{"compound": "CrCa2P3", "space_group": "P-1", "system": "-2% biaxial strain parallel to (001)", "method": "r2SCAN", "longest distance from Cr to its first shell of neighbours [Å]": 2.225, "strain normal to the (001) plane [%]": 1.231}
{"compound": "Cr2OSBr2", "space_group": "Pmmn", "system": "P = 1.5 GPa", "method": "r2SCAN+rVV10", "longest distance from Cr to its first shell of neighbours [Å]": 2.487, "change in volume [%]": -4.502}
{"compound": "Cr2Co3Ir3", "space_group": "Fmmm", "system": "+0.75% uniaxial strain along [100]", "method": "PBEsol", "remark": "doubtful", "longest distance from Cr to its first shell of neighbours [Å]": 2.586, "mean transverse strain [%]": -0.195}
{"compound": "Cr5Ta3", "space_group": "Cmmm", "system": "[010] axis strained uniaxially by -1.5%", "method": "r2SCAN", "longest distance from Cr to its first shell of neighbours [Å]": 3.125, "mean transverse strain [%]": 0.584}
{"compound": "MnCr2", "space_group": "C2/m", "system": "-1.5% biaxial strain parallel to (010)", "method": "r2SCAN", "longest distance from Cr to its first shell of neighbours [Å]": 2.420, "strain normal to the (010) plane [%]": 1.073}
{"compound": "CrMo5", "space_group": "C2/m", "system": "[010] axis strained uniaxially by -1%", "method": "r2SCAN", "longest distance from Cr to its first shell of neighbours [Å]": 2.664, "mean transverse strain [%]": 0.251}
{"compound": "Ni6CrW", "space_group": "Pmm2", "system": "[010] axis strained uniaxially by +2%", "method": "PBEsol", "longest distance from Cr to its first shell of neighbours [Å]": 2.524, "mean transverse strain [%]": -0.539}
{"compound": "Cr3B4", "space_group": "Immm", "system": "[001] axis strained uniaxially by -2.4%", "method": "r2SCAN", "longest distance from Cr to its first shell of neighbours [Å]": 2.301, "mean transverse strain [%]": 0.575}
{"compound": "Cr7Ga3", "space_group": "C2/m", "system": "+3% uniaxial strain along [010]", "method": "PBEsol", "remark": "doubtful", "longest distance from Cr to its first shell of neighbours [Å]": 3.091, "mean transverse strain [%]": -0.717}